{"compound": "SrHfAs2", "space_group": "R-3m", "method": "r2SCAN+rVV10", "shear modulus [GPa]": 52, "E [GPa]": 127}
{"compound": "Ti-Al compound Ti3Al5", "space_group": "Cmmm, No. 65", "method": "r²SCAN", "shear modulus [GPa]": 81, "E [GPa]": 197}
{"compound": "iron cobaltite (Co2FeO4)", "space_group": "C2/c, No. 15", "method": "r2SCAN+U+rVV10", "shear modulus [GPa]": 63}
{"compound": "Sr16V12O39 (strontium vanadium oxide)", "space_group": "P1, No. 1", "method": "r2SCAN+U", "shear modulus [GPa]": 89, "E [GPa]": 222}
{"compound": "PrIr3B2 (praseodymium iridium boride)", "space_group": "P6/mmm, No. 191", "method": "r2SCAN+rVV10", "shear modulus [GPa]": 141, "E [GPa]": 359}
{"compound": "Hf-Au-Al compound Hf2AuAl3", "space_group": "R-3m, No. 166", "method": "r²SCAN", "shear modulus [GPa]": 95, "E [GPa]": 233}
{"compound": "Y4BiSe2", "space_group": "Cmcm", "method": "r²SCAN", "shear modulus [GPa]": 28, "E [GPa]": 74}
{"compound": "Zr3TlC2 (zirconium thallium carbide)", "space_group": "P63/mmc, No. 194", "method": "r²SCAN", "shear modulus [GPa]": 97, "E [GPa]": 238}
{"compound": "AuGeI5", "space_group": "C2/c, No. 15", "method": "r2SCAN+rVV10", "shear modulus [GPa]": 4, "E [GPa]": 11}
{"compound": "ScMo2O6 (scandium molybdenum oxide)", "space_group": "P42/mnm, No. 136", "system": "nonmagnetic calculation", "method": "r²SCAN", "shear modulus [GPa]": 88.8, "E [GPa]": 237}
{"compound": "Mg3TeSe2", "space_group": "P-3m1, No. 164", "method": "r2SCAN+rVV10", "shear modulus [GPa]": 42, "E [GPa]": 103}
{"compound": "Y-Ni-Ga compound YNiGa5", "space_group": "P4/mmm, No. 123", "method": "r²SCAN", "shear modulus [GPa]": 47, "E [GPa]": 119}
{"compound": "InZr4Se8 (indium zirconium selenide)", "space_group": "R-3m, No. 166", "method": "r²SCAN", "shear modulus [GPa]": 18, "E [GPa]": 42}
{"compound": "Mn4RuSi3 (manganese ruthenium silicide)", "space_group": "P-31m, No. 162", "method": "r²SCAN", "shear modulus [GPa]": 84, "E [GPa]": 214}
{"compound": "Cu2GaTe3 (copper gallium telluride)", "space_group": "Cc, No. 9", "method": "r²SCAN", "shear modulus [GPa]": 21, "E [GPa]": 55}
{"compound": "HfTaN3 (hafnium tantalum nitride)", "space_group": "Pnma, No. 62", "method": "r²SCAN", "shear modulus [GPa]": 129, "E [GPa]": 335}
{"compound": "La2Pd2Ge", "space_group": "C2/c", "method": "r²SCAN", "shear modulus [GPa]": 26, "E [GPa]": 72}
{"compound": "Ca2Pt3O8", "space_group": "C2/m", "method": "r²SCAN", "shear modulus [GPa]": 44, "E [GPa]": 120}
{"compound": "WSi15C16", "space_group": "Cm", "method": "r²SCAN", "shear modulus [GPa]": 176, "E [GPa]": 418}
{"compound": "GeSiTe3", "space_group": "P-1", "method": "r2SCAN+rVV10", "shear modulus [GPa]": 8, "E [GPa]": 19}
{"compound": "SrMg2O3 (strontium magnesium oxide)", "space_group": "Immm, No. 71", "method": "r²SCAN", "shear modulus [GPa]": 76, "E [GPa]": 189}
{"compound": "LaSbS3", "space_group": "P21/c, No. 14", "method": "r²SCAN", "shear modulus [GPa]": 11, "E [GPa]": 26}
{"compound": "Mg2Pd8Sb", "space_group": "C2/m", "method": "r²SCAN", "shear modulus [GPa]": 40, "E [GPa]": 110}
{"compound": "RaAg2BiSb (radium silver bismuth antimonide)", "space_group": "P4/nmm, No. 129", "method": "r2SCAN+rVV10", "shear modulus [GPa]": 21, "E [GPa]": 56}
{"compound": "PbTiTeO6", "space_group": "P-31c, No. 163", "method": "r²SCAN", "shear modulus [GPa]": 45, "E [GPa]": 119}
{"compound": "Hf6Ni16Si7", "space_group": "Fm-3m", "method": "r²SCAN", "shear modulus [GPa]": 117, "E [GPa]": 296}
{"compound": "SnNb2O6", "space_group": "C2/c", "method": "r2SCAN+rVV10", "shear modulus [GPa]": 61, "E [GPa]": 156}
{"compound": "Cs2GeTe3", "space_group": "C2/m, No. 12", "method": "r2SCAN+rVV10", "shear modulus [GPa]": 4, "E [GPa]": 11}
{"compound": "Bi3VO7 (bismuth vanadium oxide)", "space_group": "P-1, No. 2", "method": "r²SCAN", "shear modulus [GPa]": 27, "E [GPa]": 64}
{"compound": "Pd-Cu compound Pd2Cu5", "space_group": "C2/c, No. 15", "method": "r2SCAN+rVV10", "shear modulus [GPa]": 51, "E [GPa]": 139}
{"compound": "Sc4HgS2 (scandium mercury sulfide)", "space_group": "Cmcm, No. 63", "method": "r²SCAN", "shear modulus [GPa]": 46, "E [GPa]": 119}
{"compound": "cubic tantalum(IV) carbide", "expt.": "shear modulus 220 GPa (B1, 300 K), Young's modulus 560 GPa", "method": "GGA-PBEsol", "shear modulus [GPa]": 232, "E [GPa]": 570}